DFT results

According to LDA, neutral interstitial N (Nᵢ) in VTaN (P3m1, No. 156) (27-site supercell, all Δμ = 0 relative to the elemental phases) (remark: doubtful: it includes the strain energy of another functional's geometry) has a defect formation energy of -1.90 eV.

At the PBEsol level, the (11-20) surface of Ti2FeCoSb2 (R3m) (4.1 Å film) shows a mean distance to the nearest neighbour of 2.207 Å, a distance between the film's outermost nuclei of 2.566 Å and a shortest distance between two atoms of 1.990 Å.

At the r2SCAN level, a (001)-oriented surface of gamma-MnO₂ (C2/m, No. 12) (6.0 Å thin film) (remark: not the ground state) shows a largest spin moment on one atom of 2.660 μB.

At the r2SCAN level, a (110)-oriented surface of AlGa₃Co₄ (P4/mmm, No. 123) (4.0 Å thin film) (remark: doubtful) shows a work function of 4.52 eV.

At the rVV10 level, a sheet of WMoSSe3 (P21/m) (1 layer) shows a mean electron mass of 0.48 m_e.

According to PBEsol, a C atom occupying a N lattice site (C_N) (site 1 of 2) in Mn₂N (P3̄1m, No. 162) (sublattice concentration 1/9) has a density of states within about 0.4 eV of the Fermi level of 0.929 states/eV per atom, a spin polarisation near the Fermi level of 9.35 %, a net spin moment of the cell of 31.36 μB and a largest spin moment on one atom of 1.682 μB.

According to LDA, a 2D slab of 1T-CrTe₂ (layer number N = 1) has a cleavage energy of 0.43 J/m2.

According to mBEEF, Ag₂Pd₉Fe (P4/mmm, No. 123) has a density of states within about 0.4 eV of the Fermi level of 0.790 states/eV per atom, a spin polarisation near the Fermi level of -29.88 % and a largest spin moment on one atom of 3.544 μB.

At the EAM (force field) level, Pb₄CuMg₇ (Fd3̄m, No. 227) (far configuration) shows an interaction energy of the pair (negative for attraction) of 0.542 eV.

At the PBEsol level, a slab model of the (0001) surface of In₃Ag₃Mg (around 11 Å in thickness, indices relative to the ordered structure's axes, outermost In exchanged for Sn) shows a mean distance to the nearest neighbour of 2.861 Å, a height between the outermost atoms of 9.610 Å and a distance from a replaced site to the nearest atom of the rest of the film of 2.851 Å.

According to PBEsol, CuTi₅Sb₂ (C2/c, No. 15) has a density of states within about 0.4 eV of the Fermi level of 1.171 states/eV per atom.

At the MACE-MPA-0 (machine-learned potential) level, CaSO (Imm2) (remark: doubtful: it relaxed to a cell whose proportions differ from the given one's by over 8%) shows a volume of 18.6 Å³/atom.

At the r2SCAN level, Au₃Na₂KAs₂ (R3̄m, No. 166) shows a volume of 24.2 Å³/atom.

At the PBEsol level, the (001) surface of HfFeGe (P4/nmm) (12.4 Å film) shows a mean distance to the nearest neighbour of 2.492 Å, a distance between the film's outermost nuclei of 9.709 Å and a shortest distance between two atoms of 2.412 Å.

At the optPBE-vdW level, Ni₂Sr₂GeSi (P4mm, No. 99) shows a calculated band gap of 0.00 eV.

According to BEEF-vdW, a sheet of Sr2FeO3Br (P4/nmm) (2 layers) has a net moment of 0.65 μB/atom.